DFT results

The reaction [C2H3O2]* + MoCl5 → Cl* + [C2H3O2]MoCl4* at a full inhibitor layer of acetic acid (bound by AcOH + OH* → C2H3O2* + H2O; 5.7 per nm²) on wurtzite CoO(0001) with 5.7 bridging OH per nm² (a model of cobalt's native oxide) (1.40 nm² cell, gas at 10 Pa) was studied in transition-state theory on optB88-vdW//r2SCAN+rVV10 (remark: not checked against measurements; from a constrained structure, not a true saddle; its electronic state is in doubt; the adsorbed precursor is ionized, so this holds only at about one per cell; this method nearly closes the oxide's gap; with estimated vibrations), where its Arrhenius activation energy of the reaction from the adsorbed state (400 °C) equals 0.96 eV, its log10 of the rate constant of the reaction from the adsorbed state in s⁻¹ (400 °C) equals 5.1 and its log10 of the forward rate per site in s⁻¹, ignoring the reverse reaction (400 °C) equals -0.1.
CH3CHCH_ads on tungsten (110) was studied in optB88-vdW//rev-vdW-DF2 (remark: the same calculation in rev-vdW-DF2 missed its lab check; some starts fell apart, so it may be short-lived), where its formation energy (against CH4(g) and H2(g)) equals 1.17 eV.
Within ωB97X-D3(BJ), gaseous Al(acac)2⁻ (singlet, anion of: bis(acetylacetonato)aluminium) (remark: a ground state's spin is unsure) is found to have a Hirshfeld charge on the Al atom of 0.64 e and a Hirshfeld charge on each acetylacetonato ligand of -0.82 e.
Within PBEsol, a 3-atom Cu cluster on bare β-Mo2N(001) (lowest flat-lying form) is found to have a shortest Cu-Cu distance within the cluster of 2.47 Å, a shortest distance to a surface N atom of 2.00 Å, a net Bader charge on the cluster of -0.49 e, a net Hirshfeld spin moment on the cluster of 0.0 μB and an adhesion energy against the free cluster frozen in this shape (positive if bound) of 7.31 eV.
Within r2SCAN, an In atom (bonded to 4 O; to 5 O without the defect; 2.61 Å from the defect) at an O vacancy (charge 0; the missing O was bonded to 2 In and 1 Ga; nearest metals Ga at 1.6 Å, In at 2.2 Å, In at 2.6 Å, Ga at 3.0 Å and In at 3.6 Å) in a-InGaO (In:Ga = 3:1) (remark: not checked against measurements; a learned potential made the glass; with the core hole its sign may differ) is found to have an initial-state In 1s binding-energy shift (relative to its element's mean in the defect-free film) of 0.23 eV and an initial-state In 1s binding-energy shift (relative to the same atom without the defect) of -0.15 eV.
Ru(tmm)(CO)3 adsorbed on Ru(0001) (tmm: trimethylenemethane) was studied in RPBE//rev-vdW-DF2 (remark: the same calculation in rev-vdW-DF2 missed its lab check on binding energies; some starts fell apart, so it may be short-lived), where its harmonic free energy of adsorption at 10 Pa (200 °C) equals 0.26 eV, its harmonic free energy of adsorption at 10 Pa (300 °C) equals 0.55 eV and its harmonic free energy of adsorption at 10 Pa (400 °C) equals 0.84 eV.
Within transition-state theory on HSE06-D3(BJ)//r2SCAN+rVV10, the reaction N-H* + Hf(NMe2)4 → N-Hf(NMe2)3* + HNMe2 (Hf(NMe2)4 = tetrakis(dimethylamido)hafnium) at a full inhibitor layer of benzotriazole (bound by benzotriazole + NH2* → C6H4N3* + NH3; 3.4 per nm²), less one molecule per cell, on amorphous Si3N4 with surface densities of 4.3 NH2 and 4.3 NH per nm² (1.16 nm² slab cell, gas phase at 10 Pa) (remark: not checked against measurements; its edge-sharing tetrahedra may be unusually reactive; one patch of a glass that a learned potential made; the slab has a lower form; with estimated vibrations) is found to have a log10 of the net rate per site in s⁻¹, ignoring competing reactions (150 °C) of -14.1, a log10 of the net rate per site in s⁻¹, ignoring competing reactions (250 °C) of -12.7 and a log10 of the net rate per site in s⁻¹, ignoring competing reactions (350 °C) of -11.7.
An O atom (bonded to 2 Ga and 1 Zn; 3.20 Å from the defect) at interstitial H (charge -1; as H on metal; nearest metals Zn at 1.7 Å, Zn at 1.9 Å, Zn at 2.3 Å, Zn at 2.8 Å and Zn at 3.0 Å) in a-GaZnO (Ga:Zn = 1:1) was studied in LAK on r2SCAN geometries (remark: such values missed their lab check; a learned potential made the glass; usually not the lowest form at this charge; includes a lasting rearrangement of the glass; the sign means little, as η is near 1), where its quadrupole coupling C_Q of ¹⁷O equals 4.47 MHz.
gaseous Se(SH) (name: (sulfanyl)selenium) was studied in ωB97M-V//ωB97X-D3(BJ) (remark: not checked against measurements; a ground state's spin is unsure), where its adiabatic ionization energy equals 9.08 eV.
Within r2SCAN, an O atom (bonded to 3 In and 1 Zn; 3.63 Å from the defect) at an O vacancy (charge +2; the missing O was bonded to 1 In and 3 Zn; nearest metals Zn at 2.2 Å, In at 2.3 Å, Zn at 2.5 Å, Zn at 2.5 Å and Zn at 3.4 Å) in amorphous In-Ga-Zn oxide (In:Ga:Zn = 3:1:2) (remark: not checked against measurements; a learned potential made the glass; without the cell's charged background, about 0.2 eV higher per unit of positive charge; with the core hole its sign may differ) is found to have an initial-state O 1s binding-energy shift (relative to its element's mean in the defect-free film) of 0.33 eV and an initial-state O 1s binding-energy shift (relative to the same atom without the defect) of 0.22 eV.
Pyrrole adsorbed on clean (100) surface of TiN (1.16 nm² supercell) was studied in RPBE//r2SCAN+rVV10 (remark: not checked against measurements), where its molecular adsorption energy (negative if bound) equals 0.25 eV.
The band of the umbrella of GeH3 bonded to Si (one mode per cell) at the reacting site before the step GeH3* → GeH* + H2(g) (at two bonded surface atoms (Si-GeH3 and Si-H)) on Si(110) surface with all other sites capped by H (cell area 1.3 nm²) was studied in PBEsol (remark: not checked against measurements), where its infrared intensity (per cell, field normal to the surface) equals 66 km/mol.